DFT results

NpPS (Cm, No. 8) was studied in r2SCAN, where its nearest neighbours (P–P) equals 2.36 Å and its nearest neighbours (Np–S) equals 2.81 Å.
Within r2SCAN, LaY3 (R-3m) is found to have a log moment slope with log volume of 1.11 and a hydrostatic bulk modulus of 34.7 GPa.
Bi$_{4}$As$_{3}$Te (Pm, No. 6) was studied in r²SCAN+rVV10, where its states at the Fermi level per eV per atom of its element (Bi 6s) equals 0.013, its states at the Fermi level per eV per atom of its element (Bi 6p) equals 0.54, its states at the Fermi level per eV per atom of its element (As 4s) equals 0.074, its states at the Fermi level per eV per atom of its element (As 4p) equals 0.11, its states at the Fermi level per eV per atom of its element (Te 5s) equals 0.061 and its states at the Fermi level per eV per atom of its element (Te 5p) equals 0.19.
K$_{2}$Co(SeO$_{4}$)$_{2}$·6H$_{2}$O (P2$_{1}$/c, No. 14) was studied in r²SCAN+U, where its electron density of states mass equals 0.50 m_e, its effective density of conduction states at 300 K equals 8.9e+18 per cm³, its distance to the next conduction band of its spin equals 0.16 eV, its distance to the conduction bottom of the other spin equals 0.02 eV, its hole density of states mass equals 20 m_e and its effective density of valence states at 300 K equals 2.3e+21 per cm³.